{"compound": "monoclinic ordered In0.125Al0.875N", "space_group": "#8", "system": "substitutional molybdenum on the indium site, an ordered alloy", "method": "HSE06", "closest molybdenum–nitrogen distance, charge state +3 [angstrom]": 1.85, "displacement of Mo from the lattice site in charge state +3 [angstrom]": 0.04, "closest molybdenum–nitrogen distance, charge state +2 [angstrom]": 1.89, "displacement of Mo from the lattice site in charge state +2 [angstrom]": 0.06, "closest molybdenum–nitrogen distance, charge state +1 [angstrom]": 1.96, "displacement of Mo from the lattice site in charge state +1 [angstrom]": 0.10}
{"compound": "ZnBr2(a) → ZnBr(a) + Br(a) on the Mo(110) facet", "method": "r2SCAN+rVV10//rev-vdW-DF2", "remark": "the same calculation in rev-vdW-DF2 missed its lab check; no saddle, as the path falls straight to the products; a reactant or product has no intact minimum", "E_max of the proposed path vs. gas-phase reactant [eV]": -3.08}
{"compound": "the gas-phase dissociation CF3CF2CHF2⁻ (much stretched) → n-C3F7⁻ + H", "system": "parent molecule: 1,1,1,2,2,3,3-heptafluoropropane", "method": "ωB97M-V//ωB97X-D3(BJ)", "remark": "not checked against measurements; the ion is at best metastable", "E_diss at 0 K [eV]": 2.11}
{"compound": "HfO2 (polar orthorhombic Pca2₁) doped with In on 6.25% of the cation sublattice and charge-balanced by vacancies on 1.56% of O sites", "system": "(111) film at -2% biaxial strain, one quasi-random Hf30In2O63 cell", "method": "r²SCAN", "remark": "not checked against measurements", "average low-frequency dielectric constant at constant strain": 20.3, "film k value (static, out-of-plane, fixed strain)": 21.8, "⟨ε∞⟩": 4.67, "clamped static relative permittivity along a (long axis)": 17.9, "static dielectric tensor component ε22 at constant strain": 21.5, "polar-axis (c) static dielectric constant, strain-clamped": 21.7}
{"compound": "isolated system of one neutral selenium atom and one neutral xenon atom", "system": "lowest electronic state found, relative to the separate atoms", "method": "scalar-relativistic ωB97M-V", "remark": "not checked against measurements", "E_int at R = 2.2 Å [eV]": 1.771, "E_int at R = 2.4 Å [eV]": 0.889, "E_int at R = 2.6 Å [eV]": 0.679, "E_int at R = 2.8 Å [eV]": 0.533, "E_int at R = 3 Å [eV]": 0.235, "E_int at R = 3.25 Å [eV]": 0.058}
{"compound": "reaction MoCl4Br(g) → MoCl3Br(g) + Cl(g)", "method": "ωB97M-V//ωB97X-D3(BJ)", "remark": "not checked against measurements", "D_0 [eV]": 1.69}
{"compound": "adsorption system of HCl on hydroxylated Y2O3(111) (bixbyite), 3.1 bridging OH nm^-2", "system": "coverage 0.52 per nm², intact", "method": "r2SCAN+rVV10", "remark": "at best metastable, as a reacted form is lower in r2SCAN+rVV10", "distortion energy of the surface on adsorption [eV]": 0.01, "adsorbate strain energy (distortion/interaction analysis) [eV]": 0.00, "interaction energy of the deformed adsorbate and surface [eV]": -0.37, "nonlocal dispersion contribution to the adsorption energy [eV]": -0.15, "adsorption-induced change in zero-point energy [eV]": 0.04, "highest adsorbate harmonic frequency [cm-1]": 2898}
{"compound": "3-atom Cu cluster on chlorinated monoclinic HfO2(-111), with 2.3 terminal Cl and 6.9 bridging Cl per nm²", "system": "lowest form found, including any reaction with the surface", "method": "r2SCAN+rVV10", "remark": "it reacts with the surface, and a lower structure may well be missing", "shortest Cu-Cu distance in the cluster [angstrom]": 2.35, "d_min(Cl_surf) [angstrom]": 2.19, "total Bader charge of the cluster [e]": 0.57, "net spin magnetisation of the cluster by Hirshfeld partitioning [Bohr magnetons]": 0.3, "E_adh, frozen free-cluster reference (positive = bound) [eV]": 3.97}
{"compound": "a free-standing (001) film of 10 cation layers cut from rutile (P42/mnm) TiO2", "system": "2×2 cell, with 2 NH3 taken up on each face per 84 Å² cell", "method": "r2SCAN on r2SCAN+rVV10 geometries", "remark": "not checked against measurements; sensitive to the arrangement of H", "magnitude of the vacuum potential step across the slab [eV]": 0.00}
{"compound": "amorphous InGaZnO4 (a-InGaZnO4)", "system": "O atom (bonded to 1 In, 1 Ga and 1 Zn at 1.82 to 2.11 Å), defect-free, quenched sample 1", "method": "LAK on r2SCAN geometries", "remark": "such values missed their lab check; a learned potential made the glass", "¹⁷O NMR quadrupolar coupling parameter C_Q [MHz]": 3.90}
{"compound": "hydroxylated monoclinic ZrO2 (-111) surface with a bridging OH density of 4.5 nm⁻²", "system": "(ethylcyclopentadienyl)(pyrrolyl)ruthenium adsorbed, 1.33 nm² cell", "method": "r2SCAN+rVV10", "change in the cell's dipole moment on adsorption (positive if its positive end points outward) [e Å]": 0.69, "zero-point correction to the adsorption energy, ΔE_ZPE [eV]": 0.05, "adsorption entropy from harmonic vibrational frequencies at 250 °C and 1 bar [J/(mol K)]": -205}
{"compound": "cubic Al2Au", "space_group": "#225", "system": "Cl at a vacancy trap on the Au sublattice, Cl next to 8 Al", "method": "RPBE on rescaled r2SCAN geometries", "remark": "not checked against measurements", "vacancy trapping energy of interstitial chlorine neglecting zero-point energy (positive when trapping is favorable) [eV]": 2.33}
{"compound": "Al(C2H5)3 adsorbate on the NiAl(110) slab with mixed Al–Ni termination and a pre-existing Cl adlayer of 6.4 atoms/nm²", "system": "0.94 nm² cell", "method": "rev-vdW-DF2", "remark": "the layer rearranges into a higher form than its reference, and a lower one may exist; it may split as it lands; the search may have missed a lower arrangement of the layer", "Bader charge on the adsorbate (net) [e]": 0.09, "adsorption-induced work function change [eV]": 0.11, "largest harmonic frequency of the adsorbed species [cm-1]": 2996}
{"compound": "amorphous In-Ga oxide (In:Ga = 1:2)", "system": "Ga atom (bonded to 6 O; to 5 O without the defect; 2.35 Å from the defect) at interstitial H (charge -1; as a hydroxyl; nearest metals Ga at 2.3 Å, Ga at 2.5 Å, In at 2.7 Å, Ga at 2.9 Å and In at 3.1 Å)", "method": "r²SCAN", "remark": "such values missed their lab check; a learned potential made the glass; metals trap two of the electrons, and in HSE06 such forms are almost never as stable as charge +1", "NQCC C_Q for Ga-71 [MHz]": 10.3, "EFG asymmetry parameter η": 0.61}
{"compound": "diamond cubic Si", "system": "substitutional tantalum atom, charge 0, spin 1/2, about D2d symmetry, nucleus: Si with 4 Si at 2.35 to 2.36 Å, 7.71 Å from the atom with the most spin, mean of 8 alike", "method": "DD-PBE0 on HSE06 geometries", "spin-up minus spin-down electron count in the atom's Voronoi cell [electrons]": 0.001}
{"compound": "perovskite BaTiO3", "system": "(111) film at 0% biaxial strain, space group Cm, pseudocubic axes a ≤ b ≤ c, single domain at 0 K and fixed strain", "method": "GGA-PBEsol", "remark": "the same calculation in r2SCAN+rVV10 missed its lab check; functionals give different space groups; the cell is polar, so this may be a frozen ferroelectric's response", "through-thickness large-signal dielectric constant κ for a ±1 MV/cm field swing": 73.4, "through-thickness polarization induced by a 1 MV/cm field (polarity with the weaker response) [μC cm⁻²]": 5.71, "energy density ∫E dP on charging to 1 MV/cm in the stiffer of the two out-of-plane directions [J/cm³]": 2.85}
{"compound": "reaction Ru(dmpd)* + H* → Ru* + Hdmpd* on Ru(0001)", "system": "Hdmpd: 2,4-dimethyl-1,3-pentadiene, dmpd: 2,4-dimethylpentadienyl", "method": "harmonic transition-state theory on rev-vdW-DF2", "remark": "this method missed its lab check on barriers; the saddle is only one stage's, and another may be higher; DFT didn't follow the whole path", "log10 k_fwd (s⁻¹ per site, unit coverages) at 200 °C": -2.4, "log10 k_fwd (s⁻¹ per site, unit coverages) at 300 °C": 0.2, "log10 k_fwd (s⁻¹ per site, unit coverages) at 400 °C": 2.0, "log₁₀(k_−1/s⁻¹), reverse step, per site with θ = 1 for each reacting adsorbate, T = 300 °C": 2.9}
{"compound": "AlMe2(OiPr) adsorbed on bare α-quartz SiO2(0001), closed by siloxane bridges", "system": "coverage 0.70 per nm², intact", "method": "r2SCAN+rVV10", "distortion energy of the surface on adsorption [eV]": 1.65, "adsorbate strain energy (distortion/interaction analysis) [eV]": 0.58, "interaction energy of the deformed adsorbate and surface [eV]": -3.30, "nonlocal dispersion contribution to the adsorption energy [eV]": -0.51}
{"compound": "gas-phase electron-impact dissociative ionization MoF3Cl + e⁻ → F⁺ + MoF2Cl + 2e⁻", "method": "CCSD(T)//ωB97X-D3(BJ)", "remark": "not checked against measurements", "0 K thermochemical limit for the reaction [eV]": 21.84}
{"compound": "the gas-phase dissociation GaBr3(SMe2) → GaBr3 + Me2S", "method": "ωB97M-V//ωB97X-D3(BJ)", "remark": "not checked against measurements", "D_0 [eV]": 1.10}
{"compound": "H2O2 adsorbed on bare TiN(111), ending in Ti", "system": "coverage 1.08 per nm², reacted: split into 2 × OH (on Ti), 1 O-O bond opened", "method": "RPBE", "remark": "the same calculation in r2SCAN+rVV10 missed its lab check; the slab's magnetism is unchecked", "reaction energy for chemisorption from the gas, with reaction at the surface (negative = exothermic) [eV]": -7.73}
{"compound": "β-N4Si3", "system": "rhodium interstitial defect, in its lowest form at each charge", "method": "DD-r2SCAN", "remark": "not checked against measurements", "(-/0) CTL above the VBM [eV]": 4.66, "pressure derivative of the (0/-1) level position above the valence-band maximum [meV/GPa]": -3, "d(EC − ET)/dp, 0/-1 level [meV/GPa]": 17}
{"compound": "cleavage of free GeClBr3⁺ into GeBr3 and Cl with the charge retained on the Cl fragment", "method": "ωB97M-V//ωB97X-D3(BJ)", "remark": "not checked against measurements", "E_diss at 0 K [eV]": 6.24}
{"compound": "a-Al2O3 (7.2 OH/nm²)", "system": "MoO2Cl2 adsorbed on a full inhibitor layer of 1,2,4-triazole (bound by triazole + OH* → C2H2N3* + H2O; 2.7 per nm²), less one molecule per cell,, 1.11 nm² cell", "method": "HSE06-D3(BJ)//r2SCAN+rVV10", "remark": "not checked against measurements; one patch of a glass that a learned potential made; the slab has a lower form", "energy change on adsorption of the intact molecule (negative if bound) [eV]": -1.55}
{"compound": "ferroelectric Pca2_1 Hf0.5Zr0.5O2(001) film sandwiched between Mo(110) electrodes under short-circuit conditions", "system": "8 cation planes thick, ordered alloy, bcc Mo strained to fit the film, abrupt single-domain model, polarization counted from cubic fluorite, with 1/6 O removed for each outermost cation at its top interface, polarized toward the top interface", "method": "r2SCAN+rVV10", "remark": "the same calculation in HSE06 missed its lab check", "electron Schottky barrier height with polarization pointing away from the interface [eV]": 1.65, "n-type Schottky barrier with polarisation pointing towards the interface [eV]": 1.51, "EF − EV at the interface that the polarisation points away from [eV]": 2.96, "Φp (P pointing toward the interface) [eV]": 3.11}
{"compound": "amorphous indium gallium oxide with an atomic In:Ga ratio of 1:1", "system": "O atom (bonded to 1 In and 2 Ga; 2.55 Å from the defect) at interstitial H (charge -1; as H on metal; nearest metals Ga at 1.7 Å, In at 2.0 Å, Ga at 2.7 Å, In at 3.3 Å and In at 3.3 Å)", "method": "LAK on r2SCAN geometries", "remark": "such values missed their lab check; a learned potential made the glass; usually not the lowest form at this charge", "¹⁷O NMR quadrupolar coupling parameter C_Q [MHz]": 6.14}
{"compound": "amorphous phase of In-Ga-Zn-O with 1:2:1 cation stoichiometry", "system": "O atom (bonded to 2 Ga and 1 Zn at 1.87 to 2.01 Å), defect-free, quenched sample 1", "method": "LAK on r2SCAN geometries", "remark": "such values missed their lab check; a learned potential made the glass", "¹⁷O NMR quadrupolar coupling parameter C_Q [MHz]": 3.99}
{"compound": "amorphous phase of In-Ga-Zn-O with 1:1:2 cation stoichiometry", "system": "O atom (bonded to 1 In and 3 Zn; 3.83 Å from the defect) at an O vacancy (charge +2; the missing O was bonded to 1 In and 3 Zn; nearest metals Zn at 2.0 Å, Zn at 2.0 Å, Zn at 2.3 Å, In at 2.4 Å and In at 3.3 Å)", "method": "r²SCAN", "remark": "such values missed their lab check; a learned potential made the glass; includes a lasting rearrangement of the glass", "¹⁷O NMR quadrupolar coupling parameter C_Q [MHz]": 2.16, "EFG asymmetry parameter η": 0.74}
{"compound": "wurtzite AlN", "space_group": "#186", "system": "carbon interstitial defect, net spin 0 μB at charge +2 and 1 μB at charge +1, in a metastable form at charge +2", "method": "HSE06", "remark": "such values missed their lab check", "lattice relaxation energy in charge state +2, starting from the relaxed structure of charge state +1 [eV]": 1.37, "lattice relaxation energy in charge state +1, starting from the relaxed structure of charge state +2 [eV]": 1.49}
{"compound": "aluminum cluster (n = 2) on a monolayer WSe2 support", "system": "lowest form found, unreacted with the surface", "method": "r2SCAN+rVV10", "remark": "this method missed its lab check; the program warned about an electronic state", "Eb/n relative to isolated adatoms (positive = attractive) [eV]": 0.41, "ΔE for detaching one adatom to infinite separation on the surface [eV]": 0.82}
{"compound": "cyclo[CH2CH2CH2CHCH] adsorbed on the Si-terminated (112) surface of tetragonal MoSi2", "method": "detailed balance with unit sticking on optB88-vdW//rev-vdW-DF2", "remark": "the same calculation in rev-vdW-DF2 missed its lab check on binding energies", "log₁₀ of the desorption rate coefficient in s⁻¹ at 200 °C": 4.2, "log₁₀ of the desorption rate coefficient in s⁻¹ at 300 °C": 6.6, "log₁₀ of the desorption rate coefficient in s⁻¹ at 400 °C": 8.3}
{"compound": "amorphous In2O3 (a-In2O3)", "system": "In atom (neighbours O at 2.08, 2.13, 2.31, 2.40 and 2.61 Å; H at 1.81 Å; nearest metal In at 3.22 Å; 1.81 Å from the defect) at an O vacancy holding one H (charge +1; as H on metal; the missing O was bonded to 3 In; nearest metals In at 1.9 Å, In at 2.3 Å, In at 2.4 Å, In at 3.4 Å and In at 4.0 Å)", "method": "HSE06 on r2SCAN geometries", "remark": "such values missed their lab check, which had only other elements; a learned potential made the glass", "¹¹⁵In quadrupolar coupling constant C_Q [MHz]": -299, "EFG asymmetry parameter η": 0.64}